TlV3S5 in C2/m by DFT (r2SCAN) → total magnetic moment per atom 0.22 μ_B/atom
Cl6NaNpRb in #163 by r2SCAN+U → total magnetic moment per atom 0.33 μ_B/atom